Q: What does B2GP-PLYP-D3(BJ)//ωB97X-D3(BJ) give for the gas-phase dissociative ionization e⁻ + HfCl4(NHMe2) → HfCl4⁺ + HNMe2 + 2 e⁻ (remark: not checked against measurements)?
A: The thermochemical threshold energy at 0 K is 12.63 eV.

Q: What does PBE0-D3(BJ)//ωB97X-D3(BJ) give for the gas-phase dissociative electron attachment e⁻ + Mo(iPr)Cl5 → MoCl5 + iPr⁻ (remark: not checked against measurements)?
A: The thermochemical threshold energy at 0 K is 0.83 eV.

Task: estimate the CCSD(T)//ωB97X-D3(BJ) result for the gas-phase dissociative ionization e⁻ + InH2(OEt) → InH2⁺ + OEt + 2 e⁻ (remark: not checked against measurements; a structure keeps a stray imaginary mode).
Answer: thermochemical threshold energy at 0 K 10.12 eV

Q: What does r2SCAN-D4//ωB97X-D3(BJ) give for the gas-phase dissociative ionization e⁻ + SiCl(OMe) → Si(OMe) + Cl⁺ + 2 e⁻ (remark: not checked against measurements)?
A: The thermochemical threshold energy at 0 K is 17.66 eV.